{"formula": "ordered Si0.5Ge0.25Sn0.25", "sg": "Fmm2, orthorhombic", "xc": "DFT-LDA", "calculated bandgap [eV]": 0.00}
{"formula": "SrSnC", "sg": "P4/nmm, tetragonal", "case": "on the lattice of SrSnN", "xc": "HSE12s", "calculated bandgap [eV]": 0.00}
{"formula": "ScZrN", "sg": "P-6m2", "case": "-0.75% biaxial strain in the (11-20) plane", "xc": "HSEsol", "calculated bandgap [eV]": 0.00}
{"formula": "Fe7Pt", "sg": "Im-3m, cubic", "xc": "HSEsol", "calculated bandgap [eV]": 0.00}
{"formula": "Se5S3", "sg": "P1, triclinic", "case": "at 6 GPa", "xc": "rVV10", "calculated bandgap [eV]": 0.54}
{"formula": "Ta2RhSi2", "sg": "P4/mbm, tetragonal", "xc": "HSE06 hybrid DFT", "calculated bandgap [eV]": 0.00}
{"formula": "InGa2P3", "sg": "C2/m, monoclinic", "xc": "r²SCAN+D4", "calculated bandgap [eV]": 0.81}
{"formula": "ordered AgGaTe0.5Se1.5", "sg": "C2, monoclinic", "xc": "HSE06 hybrid DFT", "calculated bandgap [eV]": 1.32}
{"formula": "quaternary Heusler MnCoNiSn", "sg": "F-43m, cubic", "case": "+1% biaxial strain in the (001) plane, other dimensions held", "xc": "HSE06 hybrid DFT", "calculated bandgap [eV]": 0.00}
{"formula": "GeTe", "sg": "P3m1", "xc": "rev-vdW-DF2", "calculated bandgap [eV]": 0.00, "experiment": "GeTe (R3m): optical gap 0.8 eV (crystalline, approximate absorption edge, probably Burstein-shifted above the true gap)"}
{"formula": "InScGaAl2N5", "sg": "Cm", "xc": "HISS", "calculated bandgap [eV]": 3.93}
{"formula": "Ge5C3", "sg": "P-4m2, tetragonal", "xc": "rSCAN", "calculated bandgap [eV]": 0.00}
{"formula": "Bi2PbSnO6", "sg": "R-3", "xc": "GW (G0W0 from PBEsol)", "calculated bandgap [eV]": 2.50}
{"formula": "Ru5Ge", "sg": "P2/m, monoclinic", "xc": "r²SCAN+SOC", "calculated bandgap [eV]": 0.00}
{"formula": "CaLaRhPd", "sg": "C2", "xc": "HSE06 hybrid DFT", "calculated bandgap [eV]": 0.00}
{"formula": "ordered Cd0.25Hg0.5Zn0.25S", "sg": "Cm, monoclinic", "case": "-1.5% uniaxial strain along [100], other dimensions held", "xc": "r2SCAN meta-GGA", "calculated bandgap [eV]": 0.77}
{"formula": "Cd3Sc3As3SeS2", "sg": "Cm, monoclinic", "xc": "GW (G0W0 from r²SCAN)", "calculated bandgap [eV]": 2.26}
{"formula": "AgCu3O2", "sg": "P2, monoclinic", "xc": "HSE12", "calculated bandgap [eV]": 2.15}
{"formula": "BaSiSe3", "sg": "C2/m, monoclinic", "xc": "HSE06 hybrid DFT", "calculated bandgap [eV]": 3.12}
{"formula": "KC2N2Br", "sg": "C2/m, monoclinic", "xc": "PBE0+SOC", "calculated bandgap [eV]": 7.35}
{"formula": "Ba2Ca2As2O", "sg": "I4/mmm, tetragonal", "xc": "LAK", "calculated bandgap [eV]": 0.97}
{"formula": "ordered Cs0.25Rb0.5K0.25H", "sg": "P4/mmm, tetragonal", "case": "-1.5% biaxial strain in the (001) plane", "xc": "HSE06 hybrid DFT", "calculated bandgap [eV]": 3.16}
{"formula": "MgAg2SiS4", "sg": "I-42m, tetragonal", "case": "at 1 GPa", "xc": "HSE06 hybrid DFT", "calculated bandgap [eV]": 2.72}
{"formula": "Co2NiAl", "sg": "P4/mmm", "case": "-1% uniaxial strain along [110]", "xc": "HSE06 hybrid DFT", "calculated bandgap [eV]": 0.00}